Simulation summary

copper magnesium gallium selenide CuMg2GaSe4 [I-42m], (1 1 0) slab | r2SCAN meta-GGA | E_surf 0.47 J/m²